Calculated properties

At the TM level, rhombohedral PtNi2Te3Se3 in No. 146 (remark: doubtful: it includes the strain energy of another functional's geometry) shows a ΔH_f of -0.30 eV/atom. At the SevenNet-0 (machine-learned potential) level, tetragonal Ti3Ru5Al2 in No. 123 shows a ΔH_f of -0.82 eV/atom. According to hybrid DFT (HSE06), rhombohedral Nb6Pd7 in No. 166 (remark: doubtful: it includes the strain energy of another functional's geometry) has a ΔH_f of -0.20 eV/atom. According to DFT (r2SCAN), tetragonal Cu2AuAl in No. 123 has a ΔH_f of -0.20 eV/atom. According to DFT (PBEsol), orthorhombic Hg2Mg3Se4Te in No. 44 has a ΔH_f of -0.75 eV/atom. According to BEEF-vdW, In2Ga2SSe5 in P-3m1 has a ΔH_f of -0.44 eV/atom. According to PET-MAD-S 1.6 (machine-learned potential), hexagonal Ta4SnC2S in No. 187 has a ΔH_f of -0.65 eV/atom. According to PET-MAD-S 1.6 (machine-learned potential), K2InGaTe4 in I-4 (I-4 order with 33% unlike pairs) has a ΔH_f of -0.85 eV/atom. According to WC, monoclinic In5Te6 in No. 12 (remark: doubtful: it includes the strain energy of another functional's geometry) has a ΔH_f of -0.28 eV/atom. According to HSE06+D3(BJ), monoclinic TiTa2SnS8 in No. 10 has a ΔH_f of -1.11 eV/atom. According to hybrid DFT (HSE06), monoclinic Pd2PtC2 in No. 5 has a ΔH_f of 0.81 eV/atom. At the DFT (r2SCAN) level, orthorhombic ScTa3B4 in No. 25 shows a ΔH_f of -0.76 eV/atom.